formula, symmetry, functional, remark, result, measured
Co1 Nb1 Ru1, P63/mmc, r²SCAN, -, maximum local magnetic moment 0.65 μB; magnetic polarization J 0.00 T; absolute DOS spin polarization at E_F 0.00 %; FM stabilisation energy against the most favourable competing order -7 meV per magnetic atom, -
quadruple perovskite CeCu3Mn4O12, -, r²SCAN, -, maximum local magnetic moment 2.84 μB; magnetic polarization J 0.61 T; absolute DOS spin polarization at E_F 3 %; FM stabilisation energy against the most favourable competing order -85 meV per magnetic atom, -
Mg1 O2 V1, R-3m, r²SCAN, -, maximum local magnetic moment 2.09 μB; magnetic polarization J 0.00 T; FM stabilisation energy against the most favourable competing order -343 meV per magnetic atom, -
Al1 Mn1 W8, Cmmm, r²SCAN, -, maximum local magnetic moment 3.05 μB; magnetic polarization J 0.00 T; absolute DOS spin polarization at E_F 0.00 %; FM stabilisation energy against the most favourable competing order -55 meV per magnetic atom, -
Y16Ni15PoO56, R-3m, r2SCAN+U, the magnetic order is undecided, maximum local magnetic moment 0.64 μB; magnetic polarization J 0.02 T; absolute DOS spin polarization at E_F 100 %, -
Cd1 Pd5, C2/m, r²SCAN, the magnetic order is undecided, maximum local magnetic moment 0.22 μB; magnetic polarization J 0.09 T; absolute DOS spin polarization at E_F 41 %; FM stabilisation energy against the most favourable competing order 1 meV per magnetic atom, -
Ag12 Cd5 Eu1 Se12 Si1 Sn5 Te12, C2, r2SCAN+rVV10, the magnetic order is undecided, maximum local magnetic moment 6.80 μB; magnetic polarization J 0.06 T; FM stabilisation energy against the most favourable competing order 0.0 meV per magnetic atom, -
CaMn2O4, Pnma, r2SCAN+U, -, maximum local magnetic moment 3.36 μB; magnetic polarization J 0.00 T; FM stabilisation energy against the most favourable competing order -37 meV per magnetic atom, "CaMn2O4 (orthorhombic, Pbcm): ordered moment 3.6 μB (for Mn, 4.2 K)"
CrCoB8, P21212, r²SCAN, -, maximum local magnetic moment 0.93 μB; magnetic polarization J 0.00 T; absolute DOS spin polarization at E_F 0.00 %; FM stabilisation energy against the most favourable competing order -11 meV per magnetic atom, -
B1 C4 N1 Ni9, P3m1, r²SCAN, the magnetic order is undecided, maximum local magnetic moment 0.89 μB; magnetic polarization J 0.54 T; absolute DOS spin polarization at E_F 69 %; FM stabilisation energy against the most favourable competing order 0.0 meV per magnetic atom, -
AlNb7V7AsO32, P1, r2SCAN+U, the magnetic order is undecided, maximum local magnetic moment 1.46 μB; magnetic polarization J 0.05 T; FM stabilisation energy against the most favourable competing order -15 meV per magnetic atom, -
Ga3 O12 V2 Y3, Ia-3d, r²SCAN, the magnetic order is undecided, maximum local magnetic moment 1.54 μB; magnetic polarization J 0.20 T; FM stabilisation energy against the most favourable competing order 0.0 meV per magnetic atom, -
La4GeS2, Cmcm, r²SCAN, the magnetic order is undecided, maximum local magnetic moment 0.08 μB; magnetic polarization J 0.05 T; absolute DOS spin polarization at E_F 3 %, -
Ce1 N2 Sm1, R-3m, r²SCAN, 4f moments left out; the magnetic order is undecided, maximum local magnetic moment 0.50 μB; magnetic polarization J 0.00 T; absolute DOS spin polarization at E_F 0.00 %; FM stabilisation energy against the most favourable competing order -3 meV per magnetic atom, -
FeCo2NiPt2, Cmmm, r²SCAN, -, maximum local magnetic moment 3.21 μB; magnetic polarization J 1.30 T; absolute DOS spin polarization at E_F 55 %; FM stabilisation energy against the most favourable competing order 52 meV per magnetic atom, -
Cs5BC5, C2221, r2SCAN+rVV10, the magnetic order is undecided, maximum local magnetic moment 0.05 μB; magnetic polarization J 0.01 T; absolute DOS spin polarization at E_F 16 %, -
Co3 Ga4 Mg9 O9, P4/mmm, r²SCAN, the magnetic order is undecided, maximum local magnetic moment 0.87 μB; magnetic polarization J 0.03 T; absolute DOS spin polarization at E_F 18 %; FM stabilisation energy against the most favourable competing order -3 meV per magnetic atom, -
Cu1 Mn3 Pb1 Pd5, P4/mmm, r²SCAN, -, maximum local magnetic moment 4.12 μB; magnetic polarization J 0.00 T; absolute DOS spin polarization at E_F 2 %; FM stabilisation energy against the most favourable competing order -158 meV per magnetic atom, -
Co15 F16 O24 Te8 V1, P1, r2SCAN+U, -, maximum local magnetic moment 2.62 μB; magnetic polarization J 0.00 T; FM stabilisation energy against the most favourable competing order -9 meV per magnetic atom, -
Ga4 Gd12 O23, Pm, r²SCAN, the magnetic order is undecided, maximum local magnetic moment 6.86 μB; magnetic polarization J 0.59 T, -
B47 C1 Cr1 Hf11 Mg12, Cm, r²SCAN, -, maximum local magnetic moment 2.11 μB; magnetic polarization J 0.00 T; absolute DOS spin polarization at E_F 0.00 %; FM stabilisation energy against the most favourable competing order -55 meV per magnetic atom, -
Cd1 Mn1 O7 Sn2, Cmcm, r²SCAN, -, maximum local magnetic moment 2.31 μB; magnetic polarization J 0.00 T; FM stabilisation energy against the most favourable competing order -16 meV per magnetic atom, -
Co2 Ga1 Sb1, P21, r2SCAN+rVV10, the magnetic order is undecided, maximum local magnetic moment 0.99 μB; magnetic polarization J 0.00 T; absolute DOS spin polarization at E_F 0.00 %; FM stabilisation energy against the most favourable competing order -2 meV per magnetic atom, -
GaCrO3, R3c, HSE06, -, maximum local magnetic moment 2.47 μB; magnetic polarization J 0.72 T; FM stabilisation energy against the most favourable competing order 4 meV per magnetic atom, -
Ca1 Ni1 O6 Ta1 Y1, P21, r2SCAN+U, -, maximum local magnetic moment 1.71 μB; magnetic polarization J 0.00 T; FM stabilisation energy against the most favourable competing order -5 meV per magnetic atom, -
Al1 Ru2 Si2, I4/mmm, r²SCAN, -, maximum local magnetic moment 0.47 μB; magnetic polarization J 0.18 T; absolute DOS spin polarization at E_F 100 %; FM stabilisation energy against the most favourable competing order 6.6 meV per magnetic atom, -
Bi2 Se3, Pmmn, r2SCAN+rVV10, the magnetic order is undecided, maximum local magnetic moment 0.26 μB; magnetic polarization J 0.01 T; absolute DOS spin polarization at E_F 40 %; FM stabilisation energy against the most favourable competing order 0.0 meV per magnetic atom, -
Al6 Fe5, Immm, r²SCAN, -, maximum local magnetic moment 2.47 μB; magnetic polarization J 0.00 T; absolute DOS spin polarization at E_F 0.00 %; FM stabilisation energy against the most favourable competing order -17 meV per magnetic atom, -
Ba20 Cs1 O20, P1, r2SCAN+rVV10, the magnetic order is undecided, maximum local magnetic moment 0.03 μB; magnetic polarization J 0.01 T, -
MgTi3Fe2Zn, Cmmm, r²SCAN, the magnetic order is undecided, maximum local magnetic moment 1.74 μB; magnetic polarization J 0.00 T; absolute DOS spin polarization at E_F 0.00 %, -
Mn1 O4 Sn1 Zn1, P4122, r²SCAN, -, maximum local magnetic moment 4.10 μB; magnetic polarization J 0.00 T; FM stabilisation energy against the most favourable competing order -52 meV per magnetic atom, -
Hf1 Li2 O4 V1, I-4m2, r2SCAN+U, -, maximum local magnetic moment 2.10 μB; magnetic polarization J 0.00 T; FM stabilisation energy against the most favourable competing order -110 meV per magnetic atom, -